Computed values

S43As31Se26 glass by r2SCAN with HSE06's shift (remark: a learned potential made the glass) => refractive index at 1550 nm 2.549
Te64Ge36 glass by r2SCAN with HSE06's shift (remark: a learned potential made the glass) => refractive index at 1550 nm 4.571
Se40Sb23S20Ge17 glass by r2SCAN with HSE06's shift (remark: a learned potential made the glass) => refractive index at 1550 nm 2.927
Se64Ge25Si11 glass by r2SCAN with HSE06's shift (remark: a learned potential made the glass) => refractive index at 1550 nm 2.437
Se52Ge20Te18P10 glass by r2SCAN with HSE06's shift (remark: a learned potential made the glass) => refractive index at 1550 nm 2.832
As30Se50Te20 glass by r2SCAN with HSE06's shift (remark: a learned potential made the glass) => refractive index at 1550 nm 3.278
Te49As46Se5 glass by r2SCAN with HSE06's shift (remark: a learned potential made the glass) => refractive index at 1550 nm 4.547
Se35Te29Sb25Ge11 glass by r2SCAN with HSE06's shift (remark: a learned potential made the glass) => refractive index at 1550 nm 3.503
amorphous As20Sb20Se60 by r2SCAN with HSE06's shift (remark: a learned potential made the glass) => refractive index at 1550 nm 2.952
S38Ge35Te27 glass by r2SCAN with HSE06's shift (remark: a learned potential made the glass) => refractive index at 1550 nm 3.054
Se60As25Te15 glass by r2SCAN with HSE06's shift (remark: a learned potential made the glass) => refractive index at 1550 nm 3.240
As45Te30Sb20Ge5 glass by r2SCAN with HSE06's shift (remark: a learned potential made the glass) => refractive index at 1550 nm 4.718
amorphous Si19Ge10Te57S14 by r2SCAN with HSE06's shift (remark: a learned potential made the glass) => refractive index at 1550 nm 3.259
Sb50Se50 glass by r2SCAN with HSE06's shift (remark: a learned potential made the glass) => refractive index at 1550 nm 3.884
Se59Sb20Ge16As5 glass by r2SCAN with HSE06's shift (remark: a learned potential made the glass) => refractive index at 1550 nm 2.920
amorphous Si25Te50S25 by r2SCAN with HSE06's shift (remark: a learned potential made the glass) => refractive index at 1550 nm 2.796
Ge35Te27Sb20S18 glass by r2SCAN with HSE06's shift (remark: a learned potential made the glass) => refractive index at 1550 nm 4.618
Se32Ge27Sb26Sn15 glass by r2SCAN with HSE06's shift (remark: a learned potential made the glass) => refractive index at 1550 nm 4.717
S45Ge40Te10Se5 glass by r2SCAN with HSE06's shift (remark: a learned potential made the glass) => refractive index at 1550 nm 2.716
S50Ga20Ge18Se12 glass by r2SCAN with HSE06's shift (remark: a learned potential made the glass) => refractive index at 1550 nm 2.264
Te42Ge29Si21In8 glass by r2SCAN with HSE06's shift (remark: a learned potential made the glass) => refractive index at 1550 nm 4.248
As50Sb10Sn10Te30 glass by r2SCAN with HSE06's shift (remark: a learned potential made the glass) => refractive index at 1550 nm 4.829
Se36S28Ga25Si11 glass by r2SCAN with HSE06's shift (remark: a learned potential made the glass) => refractive index at 1550 nm 2.269
amorphous Ge5Se75Te20 by r2SCAN with HSE06's shift (remark: a learned potential made the glass) => refractive index at 1550 nm 3.096
Ge50Se40Si10 glass by r2SCAN with HSE06's shift (remark: a learned potential made the glass) => refractive index at 1550 nm 3.889
Te36S25Se25Ge14 glass by r2SCAN with HSE06's shift (remark: a learned potential made the glass) => refractive index at 1550 nm 3.226